First-principles data

r2SCAN+rVV10 gives the ligand transfer F* + AlCl(CH3)2 → Cl* + AlF(CH3)2, which hands Cl to a top In atom (originally bonded to 3 O and 3 F) on fluorinated bixbyite In2O3(111), with 3.4 F per nm² (1.78 nm² cell) (remark: not checked against measurements) an energy of the most strongly bound state found (relative to the separated reactants) of -3.00 eV and a reaction energy (from the most strongly bound state found to the separated products) of 2.40 eV.

HSE06 ΔSCF on r2SCAN+rVV10 geometries gives a Si atom (in C6H18N3Si; bonded to 3 N, and to N of the surface) of the adsorbed product of the step N-H* + SiH(NMe2)3 → N-Si(NMe2)3* + H2 on β-Si₃N₄(0001) (6.0 NH₂/nm², 6.0 NH/nm²) (adsorbate coverage of 0.67 per nm²) (remark: not checked against measurements; the product may have lower forms) a core-level Si 2p3/2 binding-energy shift (relative to Si bonded to H and 3 N in gaseous SiH(NMe2)3) of -0.94 eV.

r2SCAN+rVV10 predicts that polar orthorhombic (Pca21) Hf0.5Zr0.5O2 with Gd on 12.5% of the cation sites and compensating vacancies on 3.12% of the O sites (clamped to the polar phase's (001) plane at -2% biaxial strain, in its own lowest orientation, one quasi-random Hf14Zr14Gd4O62 cell) has a volume per cation site of 34.15 Å³ and a mean in-plane stress (positive if tensile) of -2.7 GPa.

transition-state theory on PBEsol predicts that an adsorbed Rh monomer on two Rh monolayers grown pseudomorphically on Cu(111) (remark: not checked against measurements; a lower route may have been missed; the adatom is partly embedded, or the surface buckles under it; probably depends on the cell's size; the added element's arrangement is assumed; the prefactor is assumed, and may be tenfold off) has a rate per path of hopping in the second easiest direction (25 °C) of 48000 s⁻¹, a rate per path of hopping in the second easiest direction (100 °C) of 2.6e+06 s⁻¹, a rate per path of hopping in the second easiest direction (250 °C) of 2.6e+08 s⁻¹ and a rate per path of hopping in the second easiest direction (400 °C) of 3.6e+09 s⁻¹.

rev-vdW-DF2 predicts that an ordered monolayer of the phosphonic acid C6H7O3P (R-PO(OH)2 → RPO3* + H2, R = phenyl) on (111) face of bare aluminum (coverage 3.63 molecules nm⁻², 1 per surface cell) (remark: this kind of calculation missed its lab check; such changes were mostly too negative; a thicker slab binds a little more weakly) has a change in work function on coating of -1.24 eV.

HSE gives a Ga dangling bond (backed by two As and one O) with added OH near the interface of Al2O3 on Ga-terminated GaAs(001) (d = 0.7 Å into GaAs, measured from interface 1 (Al₂O₃ on the upper, cation-terminated (001) face of GaAs)) (remark: one site in one model; the passivant also bonds to other atoms; its depth differs with its charge) a net spin moment (charge state 0) of 0.00 μB.

r²SCAN gives heavily Te-doped InN (P6₃mc) at a doping level of 8.9×10²⁰ cm⁻³ (2.78% of N replaced) (neutral dopants on a regular lattice, r2SCAN cell of the dopant-free crystal, SOC off) (remark: not checked against measurements) a number of free electrons per dopant of 1.

DD-r2SCAN predicts that a nearest-neighbor In(Hf)–Lu(Hf) pair in m-HfO₂ (total magnetization (μB): 0 for q = 0, 1 for q = -1) (remark: one charge is never the lowest (negative U); one vibration describes it poorly; such values missed their lab check) has an effective phonon energy (charge 0, along the 0/-1 configuration coordinate) of 76 meV, a Huang Rhys factor (charge -1, from the geometry of charge 0) of 140 and an effective phonon energy (charge -1, along the 0/-1 configuration coordinate) of 30 meV.

r2SCAN+rVV10 on r2SCAN geometries predicts that interstitial Ru in a-SiCN:H with 21 at.% H (lowest-energy site per supercell, averaged over supercells) (remark: not checked against measurements; the glass is a bond-switching model; charge or spin leaves the guest in some cells; the guest binds to a flaw of the glass in some cells; inside a band) has a transition level above valence band (+3/+2) of -1.06 eV.

HSE predicts that threefold-coordinated Ge atom bonded to two Ge and one O, close to the GeO₂/Ge(001) interface (0.9 Å into the Ge from interface 1, total charge 0, reaction: among the atoms of Ge-H + HCl, a step that breaks Ge-H and O-H and forms Ge-Cl and H-H) (remark: one path at one site in one model; a more direct path may be much lower; not checked against measurements) has a forward barrier of 1.20 eV.

optB88-vdW//rev-vdW-DF2 predicts that SiH₄(ads) → SiH₃(ads) + H(ads) on Rh(111) at a F precoverage of 11.9 nm⁻² (A = 1.01 nm²) (remark: not checked against measurements; it may split as it lands; an adsorbed state may be short-lived) has a reaction energy (each species adsorbed separately) of 0.71 eV.

r2SCAN ΔSCF on r2SCAN+rVV10 geometries gives a surface Ti atom (bonded to 3 N, and to N of the adsorbate; 0.7 Å above the adsorbate-free surface's top heavy atom) beside intact adsorbed NH2 on TiN(111), with a full layer of NH in the places of the next N (coverage 1.08 per nm²) (remark: its lab check passed, but had no case like this; an idealized termination; at best metastable, as a reacted form is lower; a bond of the surface opens) a core-level Ti 2p3/2 binding-energy shift (relative to the substrate's own line) of 0.86 eV, an initial-state part of the Ti 2p3/2 shift (relative to the substrate's own line) of 0.51 eV and a final-state (screening) part of the Ti 2p3/2 shift (relative to the substrate's own line) of 0.35 eV.

HSE06//r2SCAN+rVV10 predicts that the removal of one surface atom as LaF3(g) on fluorinated hexagonal La₂O₃(0001) with F in a reconstructed form, loaded with 6.7 HF molecules per nm² (cell area 1.20 nm²) (remark: not checked against measurements; a rebuilt layer, which a real surface needn't reach; an upper bound) has a removal energy (at the easiest site found, with any ligands taken from the surface) of 4.33 eV.

r2SCAN+rVV10 predicts that the band of the Si-O stretch of OH bonded to Mo and Si (mixed with the Si-O stretch of OH bonded to Si; one mode per cell) at the reacting site before the step O-H* + O-MoOCl3* → (O)2MoOCl2* + HCl (earlier: MoOCl4 binds at O-H and loses Cl as HCl) on amorphous SiO2 with 4.1 OH per nm² (1.5 nm² cell) (remark: such values missed their lab check in r2SCAN+rVV10; one small patch, and a learned potential made the glass) has a harmonic wavenumber of 899 cm-1.

GGA-PBEsol predicts that the band of the bend of OH bonded to two Al (the higher in wavenumber of 2 such; one mode per cell) at the reacting site after the step O-H* + RuCp2 → O-Ru(C5H5)* + CpH on hydroxylated (0001) surface of α-Al₂O₃ at a bridging OH coverage of 15.3 nm⁻² (simulation cell of 1.4 nm²) (remark: not checked against measurements; the product may have lower forms; less sure, as it couples to atoms that were held) has an infrared intensity (per cell, field normal to the surface) of 3.6 km/mol.

rev-vdW-DF2//r2SCAN+rVV10 gives the removal of one surface atom as GeF(g) on germanium (100)-(2×1) with a single chlorine on each dimer atom, after 6.3 Cl per nm² are replaced by fluorine (cell area 1.28 nm²) (remark: not checked against measurements; an upper bound) a removal energy (at the easiest site found, with any ligands taken from the surface) of 3.48 eV.

r²SCAN predicts that a Ga atom (bonded to 4 O; 3.93 Å from the defect) at an O vacancy holding one H (charge -1; as H on metal; the missing O was bonded to 3 In and 1 Zn; nearest metals In at 1.9 Å, Zn at 2.2 Å, In at 2.3 Å, In at 2.5 Å and Ga at 3.2 Å) in amorphous InGaZnO_x (In/Ga/Zn molar ratio 4/1/1) (remark: such values missed their lab check; a learned potential made the glass; it may ionize in a larger cell; metals trap two of the electrons, and in HSE06 such forms are almost never as stable as charge +1) has a quadrupole coupling C_Q of ⁷¹Ga of 22.0 MHz and a field-gradient asymmetry η of 0.47.

G0W0@ωB97X-D3(BJ)//ωB97X-D3(BJ) gives gaseous Mo(NtBu)2(NMe2)2 (name: bis(tert-butylimido)bis(dimethylamido)molybdenum) (remark: not checked against measurements) a binding energy of occupied level 25 (counted from the highest, with levels of like energy grouped) of 26.8 eV.

PBE0-D3(BJ)/SMD//B3LYP-D4 gives the aqueous cleavage of the Si-N bond of Si(NH2)2-NH in the ring Si(NH2)2NH(SiH2NH)3 (a cluster model of silicon nitride) by acid hydrolysis with H3O⁺ (3 further explicit waters, etchant at 1 mol/L, associative path) (remark: this method missed its lab check; the change with temperature is unreliable; probably overstates the barrier, as another protonated group would leave first; ωB97M-V's Si-N barriers are far below those from measured etch rates) a log10 of the Eyring rate per bond in s⁻¹ (80 °C, 1 mol/L of etchant) of 2.8 and a log10 of the Eyring rate per bond in s⁻¹ (160 °C, 1 mol/L of etchant) of 4.6.

PBEsol on HSE06+D3(BJ) geometries gives an O vacancy (charge 0; 4.2 Å into the amorphous HfO2 from the interface; nearest its centre are Hf at 2.0 Å, O at 2.1 Å and Hf at 2.1 Å) in a stack of monolayer MoS₂ capped with amorphous HfO₂ (remark: atoms' shifts narrowly missed their lab check; one small model of the interface) an initial-state O 1s binding-energy shift caused by the defect (one atom 3.3 Å from the defect's centre) of -0.13 eV, an initial-state Hf 4f binding-energy shift caused by the defect (one atom 3.4 Å from the defect's centre) of -0.05 eV and an initial-state O 1s binding-energy shift caused by the defect (one atom 3.6 Å from the defect's centre) of 0.06 eV.

r2SCAN-D4//ωB97X-D3(BJ) predicts that the encounter complex in the gas-phase protolytic reaction of InF₂I with HI yielding InFI₂ and HF (spin multiplicity 1) (remark: not checked against measurements) has an enthalpy at 298 K relative to the separated reactants of -41.6 kJ/mol.

r2SCAN+rVV10 predicts that isolated Nb atom on a suspended pristine 1T-PtS₂ monolayer (remark: not checked against measurements; at its deepest site the atom has taken the place of one Pt, which it pushed off) has a barrier to pass through the sheet from its deepest site of 2.37 eV.

r2SCAN+rVV10 gives the reaction Si-H + CH3OH → Si-OCH3 + H2 of one molecule with one Si-H bond in a-SiC:H (42 at.% H, Si₄₀C₄₄H₆₀) (at one 1.5 Å bond picked for a low transition state and for a low product, with the attacked Si bonded to 1 H and 3 C, and the leaving H to 1 Si) (remark: not checked against measurements; the glass is a bond-switching model) an energy of the molecule beside the bond before it reacts (relative to the free gas and the empty glass) of -0.24 eV.

optB88-vdW//rev-vdW-DF2 gives AlCl₃ adsorbed on the mixed aluminum/scandium-terminated (111) face of Al₃Sc already covered with 4.3 N(CH₃)₂ species per square nanometer (A = 1.16 nm²) (remark: the same calculation in rev-vdW-DF2 missed its lab check on clean surfaces; the layer rearranges into a higher form than its reference, and a lower one may exist; it binds differently on the clean surface) a change in adsorption energy from the clean surface (positive if weaker) of 0.41 eV.